DFT results

Compound & Symmetry & Method & Electronic DOS in a window of about ±0.4 eV centered on the Fermi energy [states/eV per atom] \\
\hline
TiNiB4 & Cmmm & DFT-HSE06 & 0.203 \\